DFT results

| Formula | Symmetry | Theory | Result |
|---|---|---|---|
| Mg2Ga2O5 (magnesium gallium oxide) | No. 160 | SevenNet-l3i5 (machine-learned potential) | elastic modulus C44 47.45 GPa; Poisson's ratio νH in the Hill approximation 0.363; polycrystalline longitudinal sound velocity 6.870 km s⁻¹; isotropic aggregate VS 3.188 km s⁻¹; Debye temperature (elastic) 476.6 K |
| TlInSeI6 | I-4 | DFT-PBEsol | elastic modulus C44 -0.16 GPa |
| YPt2In intermetallic | No. 225 | DFT-PBEsol | elastic modulus C44 39.80 GPa; Poisson's ratio νH in the Hill approximation 0.416; polycrystalline longitudinal sound velocity 3.636 km s⁻¹; isotropic aggregate VS 1.377 km s⁻¹; Debye temperature (elastic) 174.8 K |
| Cd3Hg3Se5Te | P3m1 | PET-OMat-S (machine-learned potential) | elastic modulus C44 12.06 GPa; Poisson's ratio νH in the Hill approximation 0.344; polycrystalline longitudinal sound velocity 3.035 km s⁻¹; isotropic aggregate VS 1.480 km s⁻¹; Debye temperature (elastic) 157.0 K |
| Sc4In3N7 | R3m | PET-OMat-S+D3(BJ) (machine-learned potential) | elastic modulus C44 102.9 GPa; Poisson's ratio νH in the Hill approximation 0.240; polycrystalline longitudinal sound velocity 7.468 km s⁻¹; isotropic aggregate VS 4.366 km s⁻¹; Debye temperature (elastic) 632.3 K |
| Sc6InN7 | I4/mmm | DFT-PBEsol | elastic modulus C44 153.7 GPa; Poisson's ratio νH in the Hill approximation 0.208; polycrystalline longitudinal sound velocity 8.982 km s⁻¹; isotropic aggregate VS 5.452 km s⁻¹; Debye temperature (elastic) 797.9 K |
| LiYNiSi (lithium yttrium nickel silicide) | No. 216 | DFT-PBEsol | elastic modulus C44 44.68 GPa; Poisson's ratio νH in the Hill approximation 0.292; polycrystalline longitudinal sound velocity 5.758 km s⁻¹; isotropic aggregate VS 3.123 km s⁻¹; Debye temperature (elastic) 424.2 K |
| LiTaPtZn intermetallic | No. 216 | DFT-PBEsol | elastic modulus C44 132.7 GPa; Poisson's ratio νH in the Hill approximation 0.303; polycrystalline longitudinal sound velocity 4.640 km s⁻¹; isotropic aggregate VS 2.466 km s⁻¹; Debye temperature (elastic) 338.8 K |
| CrNi4 intermetallic | No. 87 | MEAM (force field) | elastic modulus C44 117.5 GPa; frequency of the highest optical mode at Γ in the computed cell 291.6 cm-1; Poisson's ratio νH in the Hill approximation 0.314; polycrystalline longitudinal sound velocity 5.837 km s⁻¹; isotropic aggregate VS 3.041 km s⁻¹; Debye temperature (elastic) 454.4 K |
| Ir3Si2 (iridium silicide) | No. 164 | PET-OMAD-S (machine-learned potential) | elastic modulus C44 117.4 GPa; Poisson's ratio νH in the Hill approximation 0.325; polycrystalline longitudinal sound velocity 4.972 km s⁻¹; isotropic aggregate VS 2.530 km s⁻¹; Debye temperature (elastic) 350.1 K |
| Be3CdSeTe3 | No. 160 | SevenNet-l3i5 (machine-learned potential) | elastic modulus C44 15.65 GPa; Poisson's ratio νH in the Hill approximation 0.324; polycrystalline longitudinal sound velocity 3.607 km s⁻¹; isotropic aggregate VS 1.842 km s⁻¹; Debye temperature (elastic) 212.1 K |
| CuPtNiAl3 intermetallic | No. 99 | MACE-MPA-0 (machine-learned potential) | elastic modulus C44 85.14 GPa; Poisson's ratio νH in the Hill approximation 0.379 |